{"compound": "Na₃BiCl₆", "space_group": "R3̄, #148", "method": "r²SCAN with spin–orbit coupling", "VB spin splitting [meV]": 0.00, "spin-splitting coefficient αVB [eV Å]": 0.00, "conduction-band spin splitting Δc [meV]": 0.00, "spin-splitting parameter α of the conduction band [eV Å]": 0.00}
{"compound": "RbBa₂Cl₅", "space_group": "Immm, #71", "method": "r²SCAN with spin–orbit coupling", "VB spin splitting [meV]": 0.00, "spin-splitting coefficient αVB [eV Å]": 0.00, "conduction-band spin splitting Δc [meV]": 0.00, "spin-splitting parameter α of the conduction band [eV Å]": 0.00}
{"compound": "Ba₃YB₉O₁₈", "space_group": "P6₃/m, #176", "method": "r²SCAN with spin–orbit coupling", "VB spin splitting [meV]": 0.00, "spin-splitting coefficient αVB [eV Å]": 0.00, "conduction-band spin splitting Δc [meV]": 0.00, "spin-splitting parameter α of the conduction band [eV Å]": 0.00}
{"compound": "C28H26N4O10S2", "space_group": "P-1", "method": "r²SCAN with spin–orbit coupling", "VB spin splitting [meV]": 0.00, "spin-splitting coefficient αVB [eV Å]": 0.00, "conduction-band spin splitting Δc [meV]": 0.00, "spin-splitting parameter α of the conduction band [eV Å]": 0.00}
{"compound": "K₂RhBr₅", "space_group": "Cmcm, #63", "method": "r²SCAN with spin–orbit coupling", "VB spin splitting [meV]": 0.00, "spin-splitting coefficient αVB [eV Å]": 0.00, "conduction-band spin splitting Δc [meV]": 0.00, "spin-splitting parameter α of the conduction band [eV Å]": 0.00}
{"compound": "SrB₂S₄", "space_group": "R3̄, #148", "method": "r²SCAN with spin–orbit coupling", "VB spin splitting [meV]": 0.00, "spin-splitting coefficient αVB [eV Å]": 0.00, "conduction-band spin splitting Δc [meV]": 0.00, "spin-splitting parameter α of the conduction band [eV Å]": 0.00}
{"compound": "PbFCl-type lead fluoroiodide", "method": "r²SCAN with spin–orbit coupling", "VB spin splitting [meV]": 0.00, "spin-splitting coefficient αVB [eV Å]": 0.00, "conduction-band spin splitting Δc [meV]": 0.00, "spin-splitting parameter α of the conduction band [eV Å]": 0.00}
{"compound": "C₁₆H₁₇NO₄S₂", "space_group": "P1̄, #2", "method": "r²SCAN with spin–orbit coupling", "VB spin splitting [meV]": 0.00, "spin-splitting coefficient αVB [eV Å]": 0.00, "conduction-band spin splitting Δc [meV]": 0.00, "spin-splitting parameter α of the conduction band [eV Å]": 0.00}
{"compound": "CdC₂O₄·3H₂O", "space_group": "P1̄, #2", "method": "r²SCAN with spin–orbit coupling", "VB spin splitting [meV]": 0.00, "spin-splitting coefficient αVB [eV Å]": 0.00, "conduction-band spin splitting Δc [meV]": 0.00, "spin-splitting parameter α of the conduction band [eV Å]": 0.00}
{"compound": "K3YAc2S6", "space_group": "C2/m", "method": "r²SCAN with spin–orbit coupling", "VB spin splitting [meV]": 0.00, "spin-splitting coefficient αVB [eV Å]": 0.00, "conduction-band spin splitting Δc [meV]": 0.00, "spin-splitting parameter α of the conduction band [eV Å]": 0.00}
{"compound": "Cs2PbCd2Te4", "space_group": "C2/m", "method": "r²SCAN with spin–orbit coupling", "VB spin splitting [meV]": 0.00, "spin-splitting coefficient αVB [eV Å]": 0.00, "conduction-band spin splitting Δc [meV]": 0.00, "spin-splitting parameter α of the conduction band [eV Å]": 0.00}
{"compound": "Bi₂SnS₄", "space_group": "Pnma, #62", "method": "r²SCAN with spin–orbit coupling", "VB spin splitting [meV]": 0.00, "spin-splitting coefficient αVB [eV Å]": 0.00, "conduction-band spin splitting Δc [meV]": 0.00, "spin-splitting parameter α of the conduction band [eV Å]": 0.00}
{"compound": "CsPaOBr₄", "space_group": "C2/m, #12", "method": "r²SCAN with spin–orbit coupling", "VB spin splitting [meV]": 0.00, "spin-splitting coefficient αVB [eV Å]": 0.00, "conduction-band spin splitting Δc [meV]": 0.00, "spin-splitting parameter α of the conduction band [eV Å]": 0.00}
{"compound": "C₁₆H₁₄N₂O₄", "space_group": "P1̄, #2", "method": "r²SCAN with spin–orbit coupling", "VB spin splitting [meV]": 0.00, "spin-splitting coefficient αVB [eV Å]": 0.00, "conduction-band spin splitting Δc [meV]": 0.00, "spin-splitting parameter α of the conduction band [eV Å]": 0.00}
{"compound": "TlScCr2O8", "space_group": "P-3m1", "method": "r²SCAN with spin–orbit coupling", "VB spin splitting [meV]": 0.00, "spin-splitting coefficient αVB [eV Å]": 0.00, "conduction-band spin splitting Δc [meV]": 0.00, "spin-splitting parameter α of the conduction band [eV Å]": 0.00}
{"compound": "BaZnTi2O6", "space_group": "C2/c", "method": "r²SCAN with spin–orbit coupling", "VB spin splitting [meV]": 0.00, "spin-splitting coefficient αVB [eV Å]": 0.00, "conduction-band spin splitting Δc [meV]": 0.00, "spin-splitting parameter α of the conduction band [eV Å]": 0.00}
{"compound": "C₂₂H₈F₈", "space_group": "P1̄, #2", "method": "r²SCAN with spin–orbit coupling", "VB spin splitting [meV]": 0.00, "spin-splitting coefficient αVB [eV Å]": 0.00, "conduction-band spin splitting Δc [meV]": 0.00, "spin-splitting parameter α of the conduction band [eV Å]": 0.00}
{"compound": "HfTiCo₂Sb₂", "space_group": "Pm, #6", "method": "r²SCAN with spin–orbit coupling", "VB spin splitting [meV]": 0.00, "spin-splitting coefficient αVB [eV Å]": 0.08, "conduction-band spin splitting Δc [meV]": 0.00, "spin-splitting parameter α of the conduction band [eV Å]": 0.06}
{"compound": "Li6OCl4", "space_group": "R-3c", "method": "r²SCAN with spin–orbit coupling", "VB spin splitting [meV]": 0.00, "spin-splitting coefficient αVB [eV Å]": 0.00, "conduction-band spin splitting Δc [meV]": 0.00, "spin-splitting parameter α of the conduction band [eV Å]": 0.00}
{"compound": "C10H11ClN3O4P", "space_group": "P-1", "method": "r²SCAN with spin–orbit coupling", "VB spin splitting [meV]": 0.00, "spin-splitting coefficient αVB [eV Å]": 0.00, "conduction-band spin splitting Δc [meV]": 0.00, "spin-splitting parameter α of the conduction band [eV Å]": 0.00}
{"compound": "ThI2Br2", "space_group": "C2/m", "method": "r²SCAN with spin–orbit coupling", "VB spin splitting [meV]": 0.00, "spin-splitting coefficient αVB [eV Å]": 0.00, "conduction-band spin splitting Δc [meV]": 0.00, "spin-splitting parameter α of the conduction band [eV Å]": 0.00}
{"compound": "RbPbCuS₂", "space_group": "P2/c, #13", "method": "r²SCAN with spin–orbit coupling", "VB spin splitting [meV]": 0.00, "spin-splitting coefficient αVB [eV Å]": 0.00, "conduction-band spin splitting Δc [meV]": 0.00, "spin-splitting parameter α of the conduction band [eV Å]": 0.00}
{"compound": "K₇CaY₂B₁₅O₃₀", "space_group": "R32, #155", "method": "r²SCAN with spin–orbit coupling", "VB spin splitting [meV]": 0.00, "conduction-band spin splitting Δc [meV]": 0.00}
{"compound": "C₈N₄S₃", "space_group": "P2₁/c, #14", "method": "r²SCAN with spin–orbit coupling", "VB spin splitting [meV]": 0.00, "spin-splitting coefficient αVB [eV Å]": 0.00, "conduction-band spin splitting Δc [meV]": 0.00, "spin-splitting parameter α of the conduction band [eV Å]": 0.00}